At the r2SCAN + SOC level, RhSbAs in P21/c shows a spin splitting of the valence band of 0.00 meV, a valence-band spin-splitting constant of 0.00 eV Å, a conduction-band spin splitting Δc of 0.00 meV and a spin-splitting strength α in the conduction band of 0.00 eV Å.
According to r2SCAN + SOC, MgSb in #61 has a spin splitting of the valence band of 0.00 meV, a valence-band spin-splitting constant of 0.00 eV Å, a conduction-band spin splitting Δc of 0.00 meV and a spin-splitting strength α in the conduction band of 0.00 eV Å.
According to r2SCAN + SOC, MgIn2Se4 in #227 has a spin splitting of the valence band of 0.00 meV, a valence-band spin-splitting constant of 0.00 eV Å, a conduction-band spin splitting Δc of 0.00 meV and a spin-splitting strength α in the conduction band of 0.00 eV Å.
At the r2SCAN + SOC level, Cu2MgSe2 in #166 shows a spin splitting of the valence band of 0.00 meV, a valence-band spin-splitting constant of 0.00 eV Å, a conduction-band spin splitting Δc of 0.00 meV and a spin-splitting strength α in the conduction band of 0.00 eV Å.